First-principles data

With HSE06, we obtain for an O vacancy near the interface of Al2O3 on Al0.25Ga0.75N(0001) (0.8 Å into the amorphous Al2O3 from interface 1, the Ga face, (0001), of Al0.25Ga0.75N against Al2O3, total charge 0, reaction: the O vacancy + H2 → 2 H on its cations) (remark: one path at one site in one model; an end point may not be fully relaxed; more than one step, with one saddle converged; not checked against measurements) a forward barrier of 0.68 eV. Calculations on the gas-phase dissociative ionization e⁻ + GaMe2(OSiMe3) → GaMe(OSiMe3) + CH3⁺ + 2 e⁻ with B2GP-PLYP-D3(BJ)//ωB97X-D3(BJ) (remark: not checked against measurements) yield a thermochemical threshold energy at 0 K of 12.90 eV. With r2SCAN+rVV10, we obtain for the Ni_4 cluster on α-Al2O3(0001) hydroxylated with 15.3 bridging OH per nm² (lowest-energy non-flat-lying structure) a shortest Ni-Ni distance within the cluster of 2.24 Å, a shortest distance to a surface O atom of 1.97 Å, a net Bader charge on the cluster of 0.00 e, a net Hirshfeld spin moment on the cluster of 3.9 μB and an adhesion energy against the free cluster frozen in this shape (positive if bound) of 2.67 eV. With r²SCAN, we obtain for a Ga atom (bonded to 5 O; 2.41 Å from the defect) at interstitial H (charge -1; as a hydroxyl; nearest metals Zn at 2.4 Å, Ga at 2.4 Å, Ga at 2.8 Å, Ga at 3.4 Å and Ga at 3.6 Å) in a-InGaZnO4 (cooling rate 270 K/ps) (remark: not checked against measurements; a learned potential made the glass; metals trap two of the electrons, and in HSE06 such forms are almost never as stable as charge +1; includes a lasting rearrangement of the glass; without the cell's charged background, about 0.2 eV higher per unit of positive charge; with the core hole its sign may differ) an initial-state Ga 1s binding-energy shift (relative to its element's mean in the defect-free film) of -0.14 eV and an initial-state Ga 1s binding-energy shift (relative to the same atom without the defect) of 0.03 eV. With r2SCAN+rVV10, we obtain for polar orthorhombic (Pca21) ZrO2 with Ce on 12.5% of the cation sites ((001) film, in-plane biaxial strain 0%, a single quasi-random Zr28Ce4O64 configuration) a mean Bader charge of Ce of 2.41 e, a mean Bader charge of Zr of 2.69 e and a mean Bader charge of O of -1.33 e. Calculations on removal of one neutral chlorine atom from SiHFClI⁺ in vacuum to leave SiHFI⁺ with ωB97M-V//ωB97X-D3(BJ) (remark: not checked against measurements) yield a dissociation energy at 0 K of 2.66 eV. Calculations on a 4-atom Ru cluster on the bare MgO(100) surface (lowest-energy non-flat-lying structure) with r2SCAN+rVV10 yield a shortest Ru-Ru distance within the cluster of 2.42 Å, a shortest distance to a surface O atom of 2.10 Å, a net Bader charge on the cluster of -0.40 e, a net Hirshfeld spin moment on the cluster of 9.3 μB and an adhesion energy against the free cluster frozen in this shape (positive if bound) of 3.73 eV. With LAK on r2SCAN geometries, we obtain for an O atom (bonded to 4 In; 3.45 Å from the defect) at an O vacancy (charge 0; the missing O was bonded to 1 In, 1 Ga and 2 Zn; nearest metals Zn at 1.5 Å, Ga at 1.7 Å, In at 1.9 Å, Zn at 2.6 Å and Zn at 3.6 Å) in a-InGaZnO (In:Ga:Zn = 2:1:2) (remark: such values missed their lab check; a learned potential made the glass) a quadrupole coupling C_Q of ¹⁷O of -2.28 MHz. With transition-state theory with Eckart tunneling on ωB97M-V//ωB97X-D3(BJ), we obtain for the gas-phase ligand exchange Ti(N(CH3)2)4 + Al(CH3)3 → Ti(N(CH3)2)3(CH3) + Al(N(CH3)2)(CH3)2 (remark: not checked against measurements; overstated, as the saddle lies below the reactants) a log10 of the rate constant in cm³ molecule⁻¹ s⁻¹ (100 °C, high-pressure limit) of -16.5, a log10 of the rate constant in cm³ molecule⁻¹ s⁻¹ (200 °C, high-pressure limit) of -16.3, a log10 of the rate constant in cm³ molecule⁻¹ s⁻¹ (300 °C, high-pressure limit) of -16.2 and a log10 of the rate constant in cm³ molecule⁻¹ s⁻¹ (400 °C, high-pressure limit) of -16.0. With B2GP-PLYP-D3(BJ)//ωB97X-D3(BJ), we obtain for the gas-phase dissociative electron attachment e⁻ + SnHBr2 → SnHBr + Br⁻ (remark: not checked against measurements) a thermochemical threshold energy at 0 K of -1.33 eV. Calculations on 1L-Ga2Se3 (α-In2Se3 type) (subjected to -1% biaxial strain, after structural optimization of a polar input geometry, tetracoordinate metal beneath hexacoordinate metal) with LDA (remark: not checked against measurements) yield a valence band maximum relative to the vacuum above of -6.076 eV and a conduction band minimum relative to the vacuum above of -5.072 eV. With transition-state theory on optB88-vdW//r2SCAN+rVV10, we obtain for the reaction Ru(tmm)(CO)3 → C7H5O3Ru* + H* (by C-H scission; Ru(tmm)(CO)3 = tricarbonyl(trimethylenemethane)ruthenium) at a full inhibitor layer of aniline (bound by aniline → C6H6N* + ½ H2; 2.0 per nm²) on bare W(110) surface (cell footprint 1.48 nm², gas pressure set to 10 Pa) (remark: not checked against measurements; assumes that the H is carried off; no path to this product was searched; with estimated vibrations) a log10 of the net rate per site in s⁻¹, ignoring competing reactions (150 °C) of -28.0, a log10 of the net rate per site in s⁻¹, ignoring competing reactions (250 °C) of -20.1 and a log10 of the net rate per site in s⁻¹, ignoring competing reactions (350 °C) of -14.8. Calculations on Ru(dmbd)(CO)3 adsorbed on Ru(0001) precovered with 7.5 O per nm² (1.59 nm² cell, dmbd: 2,3-dimethylbutadiene) with rev-vdW-DF2 (remark: an adsorbed state may be short-lived) yield a shortest bond from adsorbate Ru to surface Ru of 2.62 Å, a shortest bond from adsorbate C to surface Ru of 2.08 Å, a shortest bond from adsorbate O to surface Ru of 2.27 Å, a longest Ru-C bond length within the adsorbate of 2.32 Å, a longest C-C bond length within the adsorbate of 1.51 Å and a Ru-O bond length within the adsorbate of 2.27 Å. Calculations on cubic zinc-blende GaN with 16.7% of the cations substituted by Yb (σ = 0, single SQS configuration, Ga40Yb8N48) with PBEsol (remark: not checked against measurements) yield a lattice constant a of 4.602 Å. With r2SCAN+rVV10, we obtain for polar orthorhombic (Pca21) HfO2 with Y on 3.12% of the cation sites and Nb on 3.12% of the cation sites (fully relaxed, one Hf30YNbO64 SQS, uniform shift-across (SA) switching path through Pbcm, O passing through the cation planes) a mean travel of the anions relative to the cations of 0.691 Å and an effective charge of an anion over its travel of -2.04 e. Calculations on the gas-phase abstraction pathway from PtCl2(CO)2 + SiH3 to PtCl(CO)2 + SiH3Cl with transition-state theory with Eckart tunneling on r2SCAN-D4//ωB97X-D3(BJ) (remark: not checked against measurements; in ωB97M-V at 300 °C it's limited by collisions, so only an upper bound; overstated, as the saddle lies below the reactants; strong spin-orbit coupling is left out) yield a log10 of the rate constant in cm³ molecule⁻¹ s⁻¹ (100 °C, high-pressure limit) of -9.4, a log10 of the rate constant in cm³ molecule⁻¹ s⁻¹ (200 °C, high-pressure limit) of -9.4, a log10 of the rate constant in cm³ molecule⁻¹ s⁻¹ (300 °C, high-pressure limit) of -9.6 and a log10 of the rate constant in cm³ molecule⁻¹ s⁻¹ (400 °C, high-pressure limit) of -10.0. Calculations on a Zn atom (bonded to 3 O and 2 H; to 4 O without the defect; 1.76 Å from the defect) at an O vacancy holding two H (charge 0; as two H on metals; the missing O was bonded to 4 Zn; nearest metals Zn at 1.9 Å, Zn at 2.0 Å, Zn at 2.1 Å, Zn at 2.1 Å and Zn at 3.7 Å) in a-InGaZnO (In:Ga:Zn = 1:1:4) with LAK on r2SCAN geometries (remark: such values missed their lab check; a learned potential made the glass; includes a lasting rearrangement of the glass) yield a quadrupole coupling C_Q of ⁶⁷Zn of 10.9 MHz. With r2SCAN+rVV10, we obtain for Ga-Ta co-doped Pbcn HfO2 (12.5 cat.% Ga, 12.5 cat.% Ta) (σ = 0, single SQS configuration, Hf24Ga4Ta4O64) a mean Bader charge of Ga of 2.04 e, a mean Bader charge of Hf of 2.74 e, a mean Bader charge of Ta of 3.05 e and a mean Bader charge of O of -1.34 e. With RPBE + dilute-defect thermodynamics, we obtain for a vacancy on the Al sublattice (V_Al) in hexagonal WAl5 (P6_322, #182) (2b sublattice of Al) (remark: not checked against measurements) an effective formation energy at low temperature (stoichiometric crystal) of 1.56 eV. Calculations on an In atom (with a share of the trapped electrons; neighbours O at 2.16, 2.23, 2.33 and 2.64 Å; nearest metal In at 3.03 Å; 3.27 Å from the defect) at an O vacancy holding one H (charge -1; as H on metal; the missing O was bonded to 2 In and 1 Ga; nearest metals Ga at 2.0 Å, In at 2.7 Å, In at 3.0 Å, In at 3.1 Å and In at 3.4 Å) in a-InGaZnO (In:Ga:Zn = 10:1:1) with HSE06 on r2SCAN geometries (remark: such values missed their lab check, which had only other elements; a learned potential made the glass; it may ionize in a larger cell; metals trap two of the electrons, and in HSE06 such forms are almost never as stable as charge +1; includes a lasting rearrangement of the glass) yield a quadrupole coupling C_Q of ¹¹⁵In of -200 MHz and a field-gradient asymmetry η of 0.36. With r2SCAN+rVV10, we obtain for a top Al atom (originally bonded to 4 F and 2 O) carrying 2 NMe2 (the surface has 2 F fewer) on amorphous-state AlOF (rebuilt surface structure, A_cell = 1.39 nm²) (remark: one site of one small amorphous model) a Bader charge of the Al atom of 2.58 e, a total Bader charge of the ligands of -1.59 e, an outward displacement of the Al atom of 0.10 Å, a length of the Al atom's shortest bond to the surface of 1.86 Å and a number of the Al atom's remaining bonds to the surface of 4. Calculations on an O atom (bonded to 3 Ga at 1.83 to 2.19 Å) (the lower in coupling of 2 such) in glassy Ga2O3 (defect-free quenched configuration #3) with HSE06 on r2SCAN geometries (remark: such values missed their lab check; a learned potential made the glass) yield a quadrupole coupling C_Q of ¹⁷O of 4.49 MHz. With optB88-vdW//rev-vdW-DF2, we obtain for the reaction AlCpCl* → Al(Cp)* + Cl* on Al-terminated Al3Ta(110) (remark: the same calculation in rev-vdW-DF2 missed its lab check; the top lies below the separated reactants or products) an activation barrier from the adsorbed reactant of 0.31 eV. Calculations on the reaction Hf(CF3COO)2* + CF3COOH(g) → Hf(CF3COO)3* + H* (on O) at a top Hf atom (originally bonded to 5 O) on bare a-HfO2 (cell area 1.19 nm²) with RPBE//r2SCAN+rVV10 (remark: not checked against measurements; a state may be metastable; one patch of a glass that a learned potential made) yield a reaction energy of the ligand's uptake of 0.20 eV.